When a (001)-oriented monoclinic Y₃Cu₄Si₂ surface (C2/m) (film 7.7 angstroms in thickness) is calculated with DFT-PBEsol, the density of states within about 0.2 eV of the Fermi level is 0.534 states/eV per atom.
We ran MVS on the (11-20) surface of CsTlO2 (R-3m) (5.3 Å film) and found that its electron affinity is 1.82 eV.
We ran r2SCAN+rVV10 on molybdenum substituting for niobium (Mo_Nb) in tetragonal FeNbGe₂ (P4/nmm) (1-in-8 replacement) (remark: doubtful: it includes the strain energy of another functional's geometry) and found that its substitution energy is 1.14 eV.
We ran DFT-PBEsol on vanadium substituting for tin in tetragonal BeAg₂SnS₄ (I4̄) (1-in-4 replacement) and found that its net spin moment of the cell is 1 μB and its largest spin moment on one atom is 0.925 μB.
When triclinic Au₄C₆Se₃S₃ (P1) is calculated with PET-OMAD-S (machine-learned potential), the elastic Debye temperature is 181.9 K.
We ran DFT (r2SCAN) on the neutral arsenic vacancy (V_As) (site 3 of 3) in monoclinic Ga₆PAs₅ (C2) (supercell size: 36 atoms, reference: pure elements) and found that its defect formation energy is 3.83 eV.
When tungsten substituting for vanadium (W_V) (site 1 of 5) in monoclinic V₁₁Ru (C2/m) (1-in-22 replacement) is calculated with hybrid DFT (HSE06), the substitution energy is -0.04 eV.
When N substituting for O (next to 1 Zn) in Sr2ZnO3 (Immm) (1 in 15) is calculated with MACE-MPA-0 (machine-learned potential), the substitution energy is 4.93 eV.
We ran r2SCAN+rVV10 on an isolated sheet of rhombohedral Bi₂PoSe₂ (R3m) (1 layer thick) and found that its hole mass (harmonic mean over directions) is 0.435 m_e.
When trigonal Li₂SnF₆ (P321) is calculated with hybrid DFT (HSE06), the lattice constant a is 8.786 Å, the lattice constant c is 4.717 Å, the density is 3.895 g/cm³, the mean distance to the nearest neighbour is 1.960 Å and the mean distance from Sn to its 6 nearest neighbours is 1.970 Å.
We ran optB86b-vdW on V substituting for Nb in Sr3Nb2O7 (I4/mmm) (1 in 4) and found that its density of states within about 0.4 eV of the Fermi level is 0.236 states/eV per atom, its spin polarisation near the Fermi level is 7.69 %, its net spin moment of the cell is 2.457 μB and its largest spin moment on one atom is 1.818 μB.
When a (100)-oriented orthorhombic Sn₃O₄ surface (Pbam) (film 10.9 angstroms in thickness) is calculated with hybrid DFT (HSE06), the calculated smallest direct gap is 1.632 eV.